[GGA-PBEsol] ScInGaN3 in P3m1: hole mass (harmonic mean over directions) = 0.672 m_e, shear modulus (Hill average) = 104.8 GPa, Young's modulus (Hill average) = 268.3 GPa, elastic constant C11 = 374.3 GPa, elastic constant C12 = 140.5 GPa